DFT results

[PBE0-D3(BJ)//ωB97X-D3(BJ)] the gas-phase ion-pair formation e⁻ + Zr(NH2)3(NMe2) → Zr(NH2)3⁺ + NMe2⁻ + e⁻ (remark: not checked against measurements): reaction threshold energy from thermochemistry at 0 K = 8.90 eV
[PBEsol] Sn-substituted anatase TiO2 (1 Sn on Ti sites per 8 formula units), (001) film at +2% biaxial strain, space group P2, the ideal anatase cell's axes a ≤ b (remark: the same calculation in r2SCAN+rVV10 missed its lab check; functionals disagree on whether it's polar; the cell is polar, so this may be a frozen ferroelectric's response; r2SCAN+rVV10 missed a lab check of how strain shifts anatase's soft mode): soft-mode wavenumber along a = 86 cm⁻¹, wavenumber of the soft transverse optical phonon polarised along b = 86 cm⁻¹, soft phonon frequency for polarization along c = 296 cm⁻¹, Δε_soft/ε_ion along a = 0.21, soft-mode share of the b-axis lattice permittivity = 0.21, fractional soft-mode contribution to ε_ion along c = 0.17
[PBEsol] wurtzite GaN with Y on 4.17% of the cation sites, stress-free, one quasi-random Ga46Y2N48 cell, lowest unconstrained path found for polarization reversal in 48 formula units (remark: not checked against measurements): ferroelectric switching energy barrier = 105.4 meV per formula unit
[HSE06 on r2SCAN+rVV10 geometries] Ga-substituted wurtzite Al0.75Sc0.25N (16.7% cation-site substitution), (0001) film, biaxial strain ε = +1%, one Al28Sc12Ga8N48 quasirandom cell, lowest-lying unconstrained +P to −P path found, 48 f.u. (remark: not checked against measurements): ferroelectric switching energy barrier = 74.0 meV per formula unit
[PBEsol] SrZrO3 crystallized in a perovskite lattice, (001)-oriented film under +3% biaxial strain, Pnma phase (remark: not checked against measurements): lowest optical phonon frequency at q = 0 (20-atom cell, no non-analytic correction) = 72 cm⁻¹, frequency of the hardest optical Γ mode in the 20-atom cell with no LO-TO correction = 750 cm⁻¹
[r²SCAN] interfacial Cu in the Rh(111)/Ti-TiN(111) coincidence interface (Ti-terminated TiN), 1 solute per 1.00 nm², 16:13 surface unit cell match, twist angle 13.9°, TiN strain -0.4% and -0.4% (remark: not checked against measurements; an idealized interface, with no sites tried inside the TiN; the conductor would break within itself first): E_seg,FS (solute, bulk Rh substitutional site to Rh fracture surface, negative if bound) = -0.39 eV
[HSE06] Si, substitutional gold atom, ground-state configuration in each charge state (remark: the spin is unsure; it may have changed its form): CTL (0/-1) from the valence band edge at -1% strain, [110] uniaxial loading, most favourable orientation = 0.587 eV
[TASK on r2SCAN+rVV10 geometries] a shorted capacitor of wurtzite Al0.67Sc0.33N (0001) between Al(111) electrodes, 12 cation planes thick, ordered alloy with zigzag chains of the rarer cation, fcc Al strained to fit the film, abrupt single-domain model (remark: the same calculation in HSE06 missed its lab check; an electrode reconstructed): electron SBH at the interface on the tail side of the polarization vector = 1.22 eV, electron Schottky barrier height with polarization pointing toward the interface = 1.48 eV, p-type Schottky barrier with polarisation pointing away from the interface = 2.74 eV, hole barrier height for polarization directed toward the interface = 2.49 eV
[LAK on r2SCAN geometries] am-InGaZnO4, Ga atom (bonded to 5 O; 3.27 Å from the defect) at interstitial H (charge -1; as H on metal; nearest metals Zn at 1.7 Å, Zn at 1.7 Å, In at 2.6 Å, Ga at 3.3 Å and Zn at 3.3 Å) (remark: such values missed their lab check; a learned potential made the glass; usually not the lowest form at this charge): ⁷¹Ga quadrupole coupling constant (C_Q) = 13.6 MHz
[rev-vdW-DF2] cleavage of hydrogen from surface-bound CHCHC, with CHCC and H both staying adsorbed, on Al3Ta(110) terminated by aluminum (remark: not checked against measurements): reaction energy at infinite separation of the adsorbed species = 0.34 eV
[r2SCAN with HSE06 band edges] B-Ta2O5, sodium interstitial, at the chemical-potential limit giving the lowest formation energy, Δμ(Na) = -1.78 eV (elemental reference) (remark: a lower state may be missing; not checked against measurements): energy of formation for net charge +1 with the electron chemical potential at the VBM = -2.56 eV, energy of formation for net charge 0 with the electron chemical potential at the VBM = 1.97 eV, ΔHf (EF = E_VBM + Eg/2) = -0.19 eV
[rev-vdW-DF2] Mn(MeCp)(CO)3 adsorbed on bare Cu(111), coverage 1.14 per nm², intact (remark: the same calculation in r2SCAN+rVV10 missed its lab check): E_ads (negative for stable adsorption) = -0.54 eV
[r2SCAN+rVV10] bare C54 TiSi2(001) surface, reaction Ru(tmm)(CO)3 → Ru(tmm)(CO)2* + CO* (Ru(tmm)(CO)3 = tricarbonyl(trimethylenemethane)ruthenium) at a full inhibitor layer of acetylacetone (enol) (bound by Hacac → C5H7O2* + H*; 2.6 per nm²), less one molecule per cell,, A = 1.57 nm² per cell (remark: not checked against measurements; other bonds change too; the inhibitors move aside, over an unknown barrier; the slab has a lower form): reaction energy with the products still adsorbed, referenced to the separated reactants = -2.26 eV
[r2SCAN+rVV10] clean TiN(100), reaction Ru(dmbd)(CO)3 → Ru(CO)3* + dmbd* (Ru(dmbd)(CO)3 = tricarbonyl(2,3-dimethylbutadiene)ruthenium) at a full inhibitor layer of acetylacetone (enol) (bound by Hacac → C5H7O2* + ½ H2; 3.4 per nm²), less one molecule per cell,, A = 1.78 nm² per cell (remark: not checked against measurements; from a constrained structure, not a true saddle; its electronic state is in doubt): surface reaction barrier starting from the adsorbed state = 2.53 eV
[HSE06] 3C-SiC, pair made of a substitutional oxygen impurity at the carbon site and a carbon-site vacancy, 3C polytype, charge +1, spin 1/2, about Cs symmetry, nucleus: Si with 4 C at 1.88 to 1.89 Å, 3.05 Å from the atom with the most spin, mean of 2 alike: Voronoi spin population of the atom = 0.014 electrons, s-orbital spin population in the atom's PAW sphere = 0.002 electrons, l = 1 component of the spin population in the atom's PAW sphere = 0.006 electrons, integrated d spin density inside the atomic PAW sphere = 0.003 electrons
[LDA] w-AlN:Sc with Sc at 50% of cation sites, located in every other (0001) cation plane, Al24Sc24N48 supercell, cell relaxed to zero stress, no domain walls (remark: functionals disagree widely): stress-form piezoelectric constant (e33) = 2.40 C/m²
[transition-state theory on HSE06-D3(BJ)//r2SCAN+rVV10] a-Si3N4 with an areal density of 4.3 per nm² for NH2 and 4.3 per nm² for NH, Mo(CO)6 adsorbed on a full inhibitor layer of 2,2,6,6-tetramethyl-3,5-heptanedione (enol) (bound by Hthd + NH2* → C11H19O2* + NH3; 1.7 per nm²), A = 1.16 nm² per cell (remark: not checked against measurements; one patch of a glass that a learned potential made; the slab has a lower form; with estimated vibrations): log10 of the rate constant for non-dissociative desorption in s⁻¹ at 150 °C = 12.4
[r2SCAN-D4//ωB97X-D3(BJ)] gaseous SnH(OH)2, name: hydridodihydroxotin (remark: not checked against measurements): vertical ionization energy = 8.58 eV, AIE = 7.76 eV, E(neutral) − E(anion) with both at the neutral equilibrium geometry = 1.53 eV, adiabatic electron affinity = 2.25 eV, vertical detachment energy of the anion = 2.98 eV
[optB88-vdW//rev-vdW-DF2] reaction MoH2(EtCp)2(g) + 28 N2O(g) → Mo(s) + 14 CO2(g) + 10 H2(g) + 28 N2(g) (remark: this method missed its lab check, putting depositions too far uphill): electronic energy of reaction = -64.66 eV, ΔrG at 200 °C, pi = 1 bar for every gas = -82.90 eV, ΔrG at 300 °C, pi = 1 bar for every gas = -86.09 eV, ΔrG at 400 °C, pi = 1 bar for every gas = -89.36 eV
[PBE0-D4//rev-vdW-DF2] solid Ta(C5H15N2Si)2(C6F5N)Cl (C5H15N2Si has SMILES CN(C)[N-][Si](C)(C)C, C6F5N has SMILES [N-2]c1c(F)c(F)c(F)c(F)c1F), molecular crystal in the P21/c structure, primitive cell of 4 formula units (remark: the same calculation in rev-vdW-DF2 missed its lab check on differences between like compounds): static sublimation energy without vibrational contributions = 128.8 kJ/mol, sublimation enthalpy at 298 K, estimated as the static lattice energy magnitude minus 2RT = 123.8 kJ/mol, D4 dispersion contribution to the static sublimation energy = 130.8 kJ/mol
[RPBE//rev-vdW-DF2] adsorbed Ni(CH2CHCH2)(CH2CCH2) on Si-terminated NiSi2(111) (remark: the same calculation in rev-vdW-DF2 missed its lab check): formation energy with Ni(s), CH4(g) and H2(g) as reference states = 6.73 eV
[ωB97M-V/C-PCM//B3LYP-D4] cleavage of the Zr–O bond by aqueous Cl⁻ in the Zr(OH)3-OZr(OH)3 cluster model of ZrO2, plus 3 explicit H2O, etchant conc. 1 M, route beginning with attachment of the incoming group to the metal (remark: this method missed its lab check; the metal has fewer neighbors than in many solids, so may react far more easily than its film; the metal may hold too few waters; ωB97M-V's barriers on metals are below measured ones; forms with a further bridge, which can be much lower, were left out): ΔG‡(25 °C, largest rise from reactants or any earlier minimum) = 61.1 kJ/mol, lg(k/s⁻¹) per bond from Eyring theory at 25 °C and c(etchant) = 1 mol/L = 2.1
[r2SCAN-D4//ωB97X-D3(BJ)] gaseous AlCl2Br, name: bromodichloroaluminium: AIE = 10.66 eV
[LDA on r2SCAN+rVV10 geometries] freestanding anatase (I41/amd) TiO2 (112) slab with 3 cation layers, pristine surface (remark: not checked against measurements; these methods wrongly put other TiO2 phases below rutile): excess energy over the rutile-type (P42/mnm) bulk crystal = 604.1 meV per cation, bulk energy difference ΔE (parent crystal minus P42/mnm rutile) = -35.8 meV per cation
[B2GP-PLYP-D3(BJ)//ωB97X-D3(BJ)] the gas-phase ion-pair formation e⁻ + EtOH → CH3CHOH⁺ + H⁻ + e⁻, parent molecule: ethanol (remark: not checked against measurements): reaction threshold energy from thermochemistry at 0 K = 10.09 eV
[ωB97M-V//ωB97X-D3(BJ)] AlCl(OH)2⁻(g) → Al(OH)2(g) + Cl⁻(g) (remark: not checked against measurements): ΔE of dissociation at 0 K = 1.92 eV
[r²SCAN] interstitial H in a stack of amorphous HfO2 between TiN(001) electrodes, 1.6 Å from the electrode's outer plane at interface 1, 8.6×10¹³ per cm² (remark: one site in one model): electrons donated by the defect to the electrode (Bader) = -0.39, shortest bond length of the H atom, to Ti = 1.76 Å, Q_Bader(H) = -0.59 e
[r2SCAN+SOC + Boltzmann transport with a constant relaxation time] SrPdTl2 in Cmcm, #63, r2SCAN-optimized geometry with lattice parameters a < c < b (remark: the same calculation in r2SCAN missed its lab check on Hall coefficients for a constant mean free path; a component's sign depends on the scattering that is assumed): ordinary Hall coefficient for B ∥ a and ωcτ ≪ 1 at 295 K (RH < 0 for electrons) = -2.63 ×10⁻¹⁰ m³/C, ordinary Hall coefficient for B ∥ b and ωcτ ≪ 1 at 295 K (RH < 0 for electrons) = 4.36 ×10⁻¹⁰ m³/C, low-field ordinary Hall coeff. (295 K, B ∥ c, n-type negative) = 0.531 ×10⁻¹⁰ m³/C, orientationally averaged weak-field ordinary Hall coefficient at 295 K = 0.755 ×10⁻¹⁰ m³/C
[PBE0-D3(BJ)/SMD//B3LYP-D4] the aqueous cleavage of the Si-O bond of Si(OSiH3)3-OH (a cluster model of SiO2) by HF with HCl, 3 further explicit waters, etchant at 1 mol/L, its parts already together, associative path (remark: this method missed its lab check; in ωB97M-V/SMD it lies below a neighboring minimum, so is no barrier from that side): Gibbs free energy change from the isolated reactants to the second transition state (hydrogen transfer) at 25 °C = 48.1 kJ/mol, free energy of the H-transfer transition state TS3 relative to the isolated reactants at 25 °C = 44.3 kJ/mol, fourth transition-state free energy with respect to infinitely separated reactants (hydrogen transfer, 25 °C) = 45.1 kJ/mol
[rev-vdW-DF2//r2SCAN+rVV10] SiH4/r-SnO2(110) (clean), molecular adsorption, coverage 0.78 nm⁻² (remark: not checked against measurements; depends on the slab's thickness; at best metastable, as a reacted form is lower in r2SCAN+rVV10): E_ads (negative for stable adsorption) = -0.51 eV
[ωB97M-V/C-PCM//B3LYP-D4] aqueous cleavage of the Si-H bond of Si(OSiH3)(SiH3)2-H (a cluster model of silicon's native oxide) by water, associative pathway in pure water, 3 extra explicit H2O (remark: this method missed its lab check): ΔG‡(25 °C, largest rise from reactants or any earlier minimum) = 102.6 kJ/mol, log10 of the per-bond transition state theory rate in s⁻¹ at 25 °C in pure H2O = -5.2
[rev-vdW-DF2//r2SCAN+rVV10] pristine W(110), reaction [S]* + TaCl5 → Cl* + [S]TaCl4* at a full inhibitor layer of butanethiol (bound by BuSH → C4H9* + S* + ½ H2; 2.7 per nm²), A = 1.48 nm² per cell (remark: not checked against measurements): reaction energy with the products still adsorbed, referenced to the separated reactants = -0.37 eV